Computed values

Sr3Cu2Al9 in Immm
functional: DFT (r2SCAN)
stiffness matrix element C44: 51.9 GPa
stiffness matrix element C55: 51.2 GPa
stiffness matrix element C66: 47.5 GPa